DFT results

[DD-PBE0 on HSE06 geometries] HfZrO4 (Pc), La on Hf's site next to La on Zr's site, polar orthorhombic phase, Hf and Zr in alternate (001) planes, charge -1, spin 1/2, about C1 symmetry, nucleus: Hf with 7 O at 2.11 to 2.15 Å, 2.14 Å from the atom with the most spin (remark: this charge is never the stable one; the defect's images may have set the spin's place): spin-up minus spin-down electron count in the atom's Voronoi cell = -0.007 electrons
[DFT (PBEsol)] polar orthorhombic (Pca21) ZrO₂ with N on 3.12% of the anion sites and compensating vacancies on 1.56% of the O sites, (111) film strained +2% biaxially, Zr₃₂O₆₁N₂ model cell, polarization reversed uniformly by way of the tetragonal structure (remark: not checked against measurements; probably an upper bound; the tetragonal structure is distorted): transition-state energy for polarization switching, relative to the initial polar state = 23.4 meV per formula unit